the reaction SiH3CH3* → CH3* + SiH3* on Si-terminated tetragonal WSi2(112) precovered with 6.4 Br per nm², 1.24 nm² cell
functional: harmonic transition-state theory on optB88-vdW//rev-vdW-DF2
remark: the same calculation in rev-vdW-DF2 missed its lab check on clean surfaces' barriers; the layer has a lower arrangement that the search missed; the surface itself rearranges; the layer rearranges into a higher form than its reference, and a lower one may exist; only an estimate, as no saddle converged
log10 of the reactive sticking coefficient at 300 °C, neglecting site blocking by the layer: -22.3

In-Zn-O in the amorphous phase (In:Zn at. ratio 5:1), O atom (bonded to 3 In; 2.65 Å from the defect) at an O vacancy holding one H (charge +1; as H on metal; the missing O was bonded to 3 In; nearest metals In at 1.9 Å, In at 2.0 Å, In at 2.1 Å, Zn at 3.5 Å and In at 3.5 Å)
functional: r²SCAN
remark: not checked against measurements; a learned potential made the glass; without the cell's charged background, about 0.2 eV higher per unit of positive charge; with the core hole its sign may differ
O 1s binding energy shift in the initial-state approximation, relative to the O mean in the pristine film: -0.47 eV
O 1s binding energy shift in the initial-state approximation, relative to the same atom without the defect: -0.04 eV

Pd adatom at a close-packed Ag(100) step
functional: PBEsol
remark: the same calculation in r2SCAN+rVV10 missed its lab check on metal adatoms
atomic adsorption energy at the ascending step edge, relative to the free atom (negative if bound): -3.817 eV

Cu(100) (clean surface), W atom (in Cl4W; bonded to 4 Cl, and to 3 Cu of the surface) of the adsorbed product of the step WCl5 → WCl4* + Cl*, coverage 0.99 per nm²
functional: r2SCAN+rVV10
remark: may be in another magnetic state; the product may have lower forms
bond distance R(W–Cl): 2.39 angstrom
distance from W to the nearest surface Cu atom: 2.31 angstrom
longest W–Cu(surf) bond length: 3.09 angstrom
z − z(top heavy atom of the adsorbate-free surface): 2.0 angstrom

In-Zn-O in the amorphous phase (In:Zn at. ratio 2:1), O atom (bonded to 4 In; 3.04 Å from the defect) at an O vacancy (charge +2; the missing O was bonded to 4 In; nearest metals In at 2.1 Å, In at 2.3 Å, In at 2.5 Å, In at 2.6 Å and In at 3.3 Å)
functional: HSE06 on r2SCAN geometries
remark: such values missed their lab check; a learned potential made the glass
oxygen-17 quadrupolar coupling C_Q: 2.47 MHz

Te-site-doped CdTe (F-43m) with 9.0×10²⁰ Br atoms per cm³ (6.25% of that sublattice), periodic array of neutral dopants, at the undoped r2SCAN+rVV10 lattice, no spin-orbit coupling
functional: HSE06 on r2SCAN geometries
remark: this method missed its lab check
calculated doping-induced change in the separation of the host-like conduction and valence band edges: -0.126 eV

Al₂O₃/In₀.₅Ga₀.₅As(110) stack, As atom (bonded to 1 Si at 2.42 Å, 1 Ga at 2.49 Å and 1 In at 2.67 Å; bonded to the added Si; 0.6 Å into the In0.5Ga0.5As from the interface) at a Ga dangling bond (backed by three As) with Si in place of the Ga (charge +1; spin moment 1 μB; 1.0 Å into the In0.5Ga0.5As from the interface) in a stack
functional: PBEsol ΔSCF on HSE06 geometries
remark: atoms' shifts narrowly missed their lab check; one small model of the interface; the alloy is an ordered stand-in
ΔEB^initial(As 3d) vs. the same atom without the defect: 0.62 eV
core-hole screening contribution to the As 3d shift with respect to the same atom in the absence of the defect: -0.09 eV

Si2H6 adsorbed on Ni/Si-terminated NiSi(111) precovered with 1.9 dmap per nm², 1.54 nm² cell, dmap: 1-dimethylamino-2-propoxide
functional: RPBE//rev-vdW-DF2
remark: the same calculation in rev-vdW-DF2 missed its lab check on clean surfaces; an adsorbed state may be short-lived; the layer has a lower arrangement that the search missed; the clean surface's cell may differ in width
adsorption energy difference from the bare surface (positive if weaker): 0.10 eV

Si(OSiH₃)(SiH₃)₂-H + HF₂⁻ + NH₄⁺ (aq), Si-H bond cleavage (Si native oxide cluster model), 3 further explicit waters, etchant at 1 mol/L, its parts already together, associative path
functional: ωB97M-V/SMD//B3LYP-D4
remark: this method missed its lab check
Δ‡G at 25 °C (greatest increase from the reactants or any preceding local minimum): 63.7 kJ/mol
log10(k_Eyring/s⁻¹) per bond at 25 °C with 1 mol/L pre-associated etchant: 1.6

Al₃GaP₄ [P-43m, no. 215], Y incorporated on the Ga sublattice, an ordered alloy
functional: r²SCAN
Bader charge on Y for defect charge state q = 0: 1.86 e

β-Si3N4(0001) with 6.0 NH2 and 6.0 NH per nm², etch step (*N)2(*NH)Si(CH3) + HF(g) → (*N)2(*NH)SiF + CH4(g) (HF replacing CH3), 1.50 nm² cell
functional: HSE06-D3(BJ)//r2SCAN+rVV10 with a CCSD(T) cluster correction
remark: not checked against measurements
energy of adsorption before reaction (negative = favourable): -0.71 eV
energy of the separated products relative to the separated reactants: -1.76 eV
energy change on forming the adsorbed products from the separated reactants: -1.91 eV
desorption energy of the gas-phase product: 0.15 eV

reaction Ru(cymene)(chd)(g) + O2(g) → Ru(s) + cyclo[C(C(CH2)(CH3))CHCHC(CH3)CHCH](g) + C6H6(g) + 2 H2O(g), chd: 1,3-cyclohexadiene, cymene: p-cymene
functional: CCSD(T) with measured sublimation enthalpies
reaction enthalpy at 298 K: -4.47 eV

hydroxylated anatase TiO2(001), with 4.7 terminal OH per nm², Si atom (in ClH2Si; bonded to 2 H and Cl, and to O of the surface) of the adsorbed product of the step O-H* + SiH2Cl2 → O-SiH2Cl* + HCl, coverage 0.78 per nm²
functional: r2SCAN ΔSCF on r2SCAN+rVV10 geometries
remark: not checked against measurements; the real surface's full reconstruction is left out; the product may have lower forms
EB(Si 2p3/2) − EB(Si 2p3/2, Si bonded to 2 H and 2 Cl in SiH₂Cl₂ gas): -1.53 eV
initial-state component of the Si 2p3/2 chemical shift with respect to silicon bonded to 2 hydrogen and 2 chlorine atoms in gaseous SiH₂Cl₂: -0.42 eV
relaxation part of the Si 2p3/2 XPS chemical shift relative to silicon bonded to 2 hydrogen and 2 chlorine atoms in gas-phase SiH₂Cl₂: -1.11 eV

gaseous Sn(OH)(acac), name: (acetylacetonato)(hydroxo)tin
functional: binary-encounter-Bethe (BEB) theory on Hartree-Fock orbitals with an ωB97M-V threshold
remark: this method missed its lab check
σ_max (total electron-impact ionization): 18.6 Å²

amorphous Ga-Zn oxide (Ga:Zn = 1:1), Zn atom (neighbours O at 1.91, 1.95 and 2.04 Å; H at 1.60 Å; nearest metal Zn at 2.69 Å; 1.6 Å from the defect) at interstitial H (charge -1; as H on metal; nearest metals Zn at 1.6 Å, Zn at 1.7 Å, Ga at 2.8 Å, Ga at 3.3 Å and Zn at 3.4 Å)
functional: LAK on r2SCAN geometries
remark: such values missed their lab check; a learned potential made the glass; usually not the lowest form at this charge; includes a lasting rearrangement of the glass
⁶⁷Zn quadrupole coupling C_Q (eQV_zz/h): 26.3 MHz
ηQ: 0.08

monoclinic HfO2 [P21/c], Si on Hf's site next to interstitial Cu, charge +2, spin 1/2, about C1 symmetry, nucleus: Hf with 7 O at 2.08 to 2.21 Å and 1 Cu at 2.74 Å, 2.74 Å from the atom with the most spin
functional: HSE06
remark: hardly checked against measurements for such a metal; the isotropic part lacks core polarization
¹⁷⁷Hf isotropic hyperfine parameter a_iso: -3.59 MHz
dipolar ¹⁷⁷Hf hyperfine coupling constant T (A∥ = a_iso + 2T): -0.16 MHz